{"formula": "tetragonal germania", "case": "substitutional N impurity at the O site (NO), charge +2, spin 1/2, about C1 symmetry, nucleus: Ge with 5 O at 1.83 to 1.91 Å and 1 N at 2.04 Å, 2.04 Å from the atom with the most spin", "xc": "r2SCAN on HSE06 geometries", "remark": "this charge is never the stable one", "nuclear quadrupole coupling constant CQ of ⁷³Ge [MHz]": 13.4, "N↑ − N↓ in the atom's Voronoi cell [electrons]": -0.005}